According to PBEsol on r²SCAN+rVV10 geometries, a free-standing (100) film of 6 cation layers cut from monoclinic (P21/c) Hf0.5Zr0.5O2 (Hf and Zr in alternate planes, with 1 × (O replaced by 2 F) on each face per 27 Å² cell) (remark: not checked against measurements) has a surface energy per unit area (mean of both faces, relative to the crystal and free HF and H2O at 0 K) of 0.39 J/m^2, an E_form referenced to monoclinic P21/c bulk and free molecular HF and H₂O at 0 K of 110.6 meV per cation, a ΔE per O → 2 F exchange vs. the bare slab (HF in, H₂O out, negative if favorable) of -2.242 eV and a magnitude of the vacuum-level offset between the two faces of 0.10 eV.
At the GGA-PBEsol level, the (501) surface of Cu (Fm-3m) (unreconstructed, vicinal to (100)) (remark: not checked against measurements) shows a surface energy per unit area of 1.91 J/m^2. In experiments on Cu (Fm-3m), the mean surface energy is 1.67 J/m² (solid-vapour, used for boundary data at 1065 C).
At the optB88-vdW//rev-vdW-DF2 level, the (110) surface of RhAl (Pm-3m) (remark: not checked against measurements) shows a surface energy per unit area of 1.82 J/m^2.
At the PBEsol on r²SCAN+rVV10 geometries level, a free-standing (100) slab of polar orthorhombic (Pca21) ZrO₂ with 5 cation layers (polar axis c, bare) (remark: not checked against measurements; it may have no barrier to the lower form; only metastable) shows a surface energy per unit area (mean of both faces) of 1.44 J/m^2, an excess energy over the monoclinic bulk crystal (space group P21/c) of 516.0 meV per cation and a magnitude of the vacuum-level offset between the two faces of 0.01 eV.
At the GGA-PBEsol level, the (0 1 -1 12) surface of Ru (P6₃/mmc, no. 194) (unreconstructed, vicinal to (0001)) (remark: not checked against measurements) shows a surface energy per unit area of 3.25 J/m^2.
According to PBEsol on r²SCAN+rVV10 geometries, a freestanding (101)-oriented tetragonal HfO₂ (P42/nmc) thin film with a thickness of 5 cation layers (indexed on a 3.6 × 3.6 × 5.2 Å cell, with 1 HCl taken up on each face per 45 Å² cell) (remark: not checked against measurements) has a surface energy per unit area (mean of both faces, relative to the crystal and free HCl at 0 K) of 0.54 J/m^2, an E − E_ref (ref.: bulk monoclinic P21/c with isolated HCl at 0 K) of 285.1 meV per cation, a bulk energy difference ΔE, parent phase minus monoclinic (P21/c) phase of 134.8 meV per cation and a [E(slab + n HCl) − E(bare slab) − n E(HCl)]/n of -1.962 eV.
According to rev-vdW-DF2, the (021) surface of ZrSi2 (Cmcm) (outer planes as cut: Zr/Zr/Si/Si at depths of 0.0/0.3/0.9/1.3 Å, axes: 3.7 × 14.8 × 3.7 Å) (remark: not checked against measurements) has a surface energy per unit area (at mid-range chemical potentials) of 2.67 J/m^2, a surface energy per unit area (Si-poor limit) of 2.61 J/m^2 and a surface energy per unit area (Si-rich limit) of 2.73 J/m^2.
At the PBEsol on r²SCAN+rVV10 geometries level, a free-standing (110) film of 12 cation layers cut from zinc blende (F-43m) AlN (indexed on a 4.4 × 4.4 × 4.4 Å cell, bare) (remark: not checked against measurements) shows a surface energy per unit area (mean of both faces) of 2.46 J/m^2, an excess energy over wurtzite bulk (P63mc) of 388.9 meV per cation, an energy of the crystal that it was cut from relative to the bulk wurtzite (P63mc) phase of 44.7 meV per cation and a magnitude of the vacuum-level offset between the two faces of 0.00 eV.
According to rev-vdW-DF2, a (110) slab of Rh₂Si (Pnma, no. 62) (outer planes as cut: Si/Rh/Rh/Rh at depths of 0.0/0.2/0.6/0.8 Å, axes: 5.5 × 3.9 × 7.4 Å) (remark: not checked against measurements) has a surface energy per unit area of 2.34 J/m^2.
According to r²SCAN+rVV10, a free-standing (100) film of 2 cation layers cut from β (C2/m) Ga2O3 (indexed on a 12.2 × 3.0 × 5.8 Å cell, bare) (remark: not checked against measurements) has a surface energy per unit area (mean of both faces) of 0.84 J/m^2, an energy relative to the bulk β (C2/m) phase of 461.5 meV per cation and a magnitude of the vacuum-level offset between the two faces of 0.00 eV.
According to PBEsol on r²SCAN+rVV10 geometries, a free-standing rutile (P42/mnm) SnO₂(100) slab with 8 cation layers (bare) (remark: not checked against measurements) has a surface energy per unit area (mean of both faces) of 1.27 J/m^2, an excess energy over the rutile-type (P42/mnm) bulk crystal of 300.3 meV per cation and a magnitude of the vacuum-level offset between the two faces of 0.01 eV.
According to one-shot HSE06 on r²SCAN+rVV10 orbitals and geometries, a free-standing (110) film of 4 cation layers cut from rutile (P42/mnm) TiO2 (2×1 cell, with 1 × (O replaced by 2 F) on each face per 38 Å² cell) (remark: not checked against measurements) has a surface energy per unit area (mean of both faces, relative to the crystal and free HF and H2O at 0 K) of -0.09 J/m^2, a ΔE per O → 2 F exchange vs. the bare slab (HF in, H₂O out, negative if favorable) of -1.322 eV and an IE shift vs. bare film (from bulk E_v, avg. of both faces) of 0.60 eV.